formula  space group  system  functional  remark  result  observed
monoclinic In₂ScAlO₆  Cm, monoclinic  uniaxial [100] strain of -2%  LDA  -  hole effective mass (harmonic mean over directions) 2.573 m_e  -
Ti2Pd2AlP  R3m  -  r²SCAN  doubtful  hole effective mass (harmonic mean over directions) 0.857 m_e  -
cubic Sr₃AsSb  Pm3̄m, cubic  1 GPa  PBEsol+D3(BJ)  doubtful: the gap is so narrow that the bands may be inverted  hole effective mass (harmonic mean over directions) 0.073 m_e  -
hexagonal CuInS₂  P6₃/mmc, hexagonal  -  PBE  doubtful  hole effective mass (harmonic mean over directions) 0.792 m_e  CuInS2 (roquesite, I-42d): hole mass = 1.3 m_e (Hall effect)
In2NBr  R3m  -  PBEsol  doubtful  hole effective mass (harmonic mean over directions) 0.288 m_e  -
Na2CuBr3  P-3m1  -  PBEsol  -  hole effective mass (harmonic mean over directions) 1.866 m_e  -
AlBN2  P3m1  -2% biaxial strain in the (0001) plane  PBEsol  -  hole effective mass (harmonic mean over directions) 0.862 m_e; strain energy per atom 12.28 meV atom⁻¹; mean in-plane normal stress in the tension-positive convention -12.19 GPa  -
rhombohedral ScInO₃  R32, rhombohedral  -  PBEsol  doubtful  hole effective mass (harmonic mean over directions) 1.363 m_e  -
trigonal GeHfO₄  P321, trigonal  -  r²SCAN  doubtful  hole effective mass (harmonic mean over directions) 3.544 m_e  -
rhombohedral ScInAl₂O₆  R3, rhombohedral  uniaxial [0001] strain of -1.5%  PBE  doubtful  hole effective mass (harmonic mean over directions) 1.062 m_e  -
orthorhombic Ga₃AlPAs₃  Amm2, orthorhombic  uniaxial [010] strain of -0.8%  PBE  -  hole effective mass (harmonic mean over directions) 0.126 m_e; strain energy per atom 0.554 meV atom⁻¹; uniaxial tensile stress (negative in compression) -0.898 GPa  -
tetragonal Ba₂ZrTiO₆  P4/mmm, tetragonal  -  optB88-vdW  doubtful  hole effective mass (harmonic mean over directions) 1.285 m_e  -
trigonal GaAl₂N₃  P3m1, trigonal  uniaxial [0001] strain of +2%  r2SCAN+D3(BJ)  doubtful  hole effective mass (harmonic mean over directions) 0.577 m_e  -
monoclinic Ga₈Te₃Se₃S₂  Pm, monoclinic  +4.5% shear deformation between [100] and [010]  PBE+D3  -  hole effective mass (harmonic mean over directions) 0.220 m_e  -
CdZnSe2  P3m1  -  r²SCAN  -  hole effective mass (harmonic mean over directions) 0.321 m_e  -
trigonal ordered ZnS₀.₅Se₀.₅  P3m1, trigonal  -  PBE  -  hole effective mass (harmonic mean over directions) 0.317 m_e  -